Formula & Space group & System & Theory & Remark & Specific surface energy [J m⁻²] \\
\hline
TiRu2Cu(110) surface & P4/mmm & film thickness 6.5 Å & r2SCAN & doubtful: it includes the strain energy of another functional's geometry & 2.2 \\
Au2Ag(010) surface & Immm & film thickness 6.1 Å & LDA & doubtful: it includes the strain energy of another functional's geometry & 1.4 \\